Within r2SCAN, Co3CuSi8 (P4/mmm) is found to have a rigidity modulus of 80 GPa and a Young's modulus of elasticity of 208 GPa.

Within r2SCAN+rVV10, the Mo2C(010)/cubic ZnS(110) interface (remark: this method failed a lab check: work of separation) is found to have a work of separation (WoS) of 2.14 J m-2.